single oxygen vacancy near the interface between (100)-oriented orthorhombic HfO2 and the amorphous Al2O3 beneath it, orthorhombic HfO2, 5.9 Å from interface 1, Hf CN = 3 by TASK (remark: one site in one model; the same calculation in HSE06 missed its lab check) => defect charge transition energy (0/-2) above the valence band edge of orthorhombic HfO2 4.83 eV